ZrTiPbN2 (Cmcm), lattice fixed to that of ZrTiPbO2 by r²SCAN -> lowest Γ-point phonon frequency excluding acoustic modes (imaginary reported as negative) 19.09 cm^-1